Task: estimate the RPBE//rev-vdW-DF2 result for the reaction Rh(cod)(Cp)* → Rh(cyclo[CCHCHCHCH])(cod)* + H* on Rh(111) precovered with 1.3 (Cp) per nm² (1.57 nm² cell, cod: 1,5-cyclooctadiene) (remark: any barrier to entering the layer is left out).
Answer: E_TS − E(gas-phase reactant) 1.06 eV

Q: What does r²SCAN+rVV10//rev-vdW-DF2 give for the reaction Ru(EtCp)2* → Ru(cyclo[C(CHCH3)CHCHCHCH])(EtCp)* + H* on Ru(0001) precovered with 0.6 (EtCp) per nm² (1.59 nm² cell) (remark: the same calculation in rev-vdW-DF2 missed its lab check on clean surfaces' barriers; any barrier to entering the layer is left out)?
A: The E_TS − E(gas-phase reactant) is -1.15 eV.

Task: estimate the r²SCAN+rVV10//rev-vdW-DF2 result for the reaction Mo(C6H6)(CO)3* → Mo(C6H6)(CO)2* + CO* on Mo(110) precovered with 11.4 O per nm² (1.75 nm² cell) (remark: the same calculation in rev-vdW-DF2 missed its lab check on clean surfaces' barriers; the layer has a lower arrangement that the search missed; the layer rearranges into a higher form than its reference, and a lower one may exist).
Answer: E_TS − E(gas-phase reactant) -2.14 eV

Task: estimate the rev-vdW-DF2 result for the reaction Ir(acac)3* → Ir(acac)2* + acac* on Ir(111) precovered with 1.2 acac per nm² (1.61 nm² cell, acac: acetylacetonate) (remark: this method missed its lab check on clean surfaces' barriers; the barrier may be far too high, as the path may not begin at the reactant's lowest pose; any barrier to entering the layer is left out; DFT didn't follow the whole path).
Answer: E_TS − E(gas-phase reactant) -0.36 eV